First-principles data

Cd4Hg2SSe5 [P3m1], Te substituting for Se (site 5 of 5), 1 in 15 | SCAN (remark: doubtful: it includes the strain energy of another functional's geometry) | substitutional energy: 0.43 eV
hexagonal MnSb [No. 194], Mn-site Ni (Ni_Mn), 1 in 16 | GGA-PBE (remark: doubtful: it includes the strain energy of another functional's geometry) | substitutional energy: -0.18 eV
orthorhombic Nb2WCN2 [No. 38], Nb-site Bi (Bi_Nb) (next to 2 C and 4 N), 1 in 10 | r²SCAN+SOC (remark: doubtful: it includes the strain energy of another functional's geometry) | substitutional energy: 7.29 eV
η2-AlCu, Al-site Sn (Sn_Al) (next to 6 Al and 6 Cu), 1 in 15 | MACE-MPA-0 (machine-learned potential) | substitutional energy: 1.14 eV
cubic Si4GeC3 [No. 215], Ge-site As (As_Ge), 1 in 4 | GGA-PBE | substitutional energy: -1.34 eV
tetragonal HfTaB2 [No. 123], B-site Si (Si_B) (next to 4 Hf and 2 Ta), 1 in 16 | r²SCAN (remark: doubtful) | substitutional energy: 1.27 eV
hexagonal WMoTe4 [No. 187], Te-site I (I_Te) (next to 3 Mo), 1 in 16 | r²SCAN (remark: doubtful: it includes the strain energy of another functional's geometry) | substitutional energy: 1.08 eV
rhombohedral K4HgP2 [No. 166], K-site Sr (Sr_K) (10-fold site), 1 in 16 | r²SCAN (remark: doubtful) | substitutional energy: -0.25 eV
α-Hg3S2Cl2, S-site Se (Se_S), 1 in 8 | PET-OMat-S (machine-learned potential) | substitutional energy: -0.13 eV
monoclinic GaAl5N6 [No. 8], Al-site Ge (Ge_Al) (site 2 of 5), 1 in 10 | LAK (remark: doubtful: it includes the strain energy of another functional's geometry) | substitutional energy: 5.39 eV
4H-PbI2 [No. 186], Pb-site Bi (Bi_Pb), 1 in 8 | r²SCAN+rVV10 (remark: doubtful: it includes the strain energy of another functional's geometry) | substitutional energy: 2.10 eV
K3B2Nb3O12 [P31m], Ba substituting for K, 1 in 6 | PET-MAD-S 1.6 (machine-learned potential) | substitutional energy: -2.41 eV
C11b CuZr2, Cu-site Zn (Zn_Cu), 1 in 9 | PET-OMat-S (machine-learned potential) | substitutional energy: -0.13 eV
trigonal GeSi7 [No. 156], Ge-site Sb (Sb_Ge), 1 in 4 | GGA-PBEsol | substitutional energy: 0.95 eV
cubic HfFe2 [No. 227], Hf-site Zr (Zr_Hf), 1 in 8 | r²SCAN | substitutional energy: 0.17 eV
tetragonal Cu2HgSiSe4 [No. 82], Si-site In (In_Si), 1 in 4 | DFT-LDA (remark: doubtful: it includes the strain energy of another functional's geometry) | substitutional energy: -0.05 eV